DFT results

We ran PBEsol on r²SCAN+rVV10 geometries on a nonpolar o-phase (Pbcn) ZrO₂ (111) film with 5 layers of metal ions and vacuum on both sides (1 adsorbed HF per face per 48 Å² surface unit cell, indices based on a 5.0 × 5.6 × 5.2 Å unit cell) (remark: not checked against measurements; the Pbcn crystal isn't quite a minimum; it may have no barrier to the lower form; only metastable) and found that its surface energy σ (mean of both faces, relative to the crystal and free HF at 0 K) is 0.48 J m-2, its total energy referenced to the bulk monoclinic (P21/c) crystal and isolated HF molecules at T = 0 K is 305.3 meV per cation and its ΔE per adsorbed HF with respect to the clean film (negative when adsorption is favored) is -2.274 eV.
When an isolated slab with 4 metal-atom layers built from bulk P42/nmc Hf₀.₅Zr₀.₅O₂ in the (001) orientation (indexed with a = 3.6 Å, b = 3.6 Å, c = 5.2 Å, alternating Hf/Zr layers, no adsorbates) is calculated with r²SCAN on r²SCAN+rVV10 geometries (remark: not checked against measurements; it may have no barrier to the lower form; only metastable), the surface energy σ (mean of both faces) is 1.41 J m-2, the relative energy ΔE referenced to monoclinic P21/c bulk is 678.2 meV per cation and the abs(E_vac(top face) − E_vac(bottom face)) is 0.00 eV.
We ran r²SCAN+rVV10 on a nonpolar o-phase (Pbcn) HfO₂ (111) film with 4 layers of metal ions and vacuum on both sides (4.9 x 5.7 x 5.2 Å reference cell for hkl, uncovered surfaces) (remark: not checked against measurements; it may have no barrier to the lower form; only metastable) and found that its surface energy σ (mean of both faces) is 1.71 J m-2, its relative energy ΔE referenced to monoclinic P21/c bulk is 761.3 meV per cation, its ΔE above the lowest-energy configuration found for the same film is 77 meV per cation and its abs(E_vac(top face) − E_vac(bottom face)) is 0.00 eV.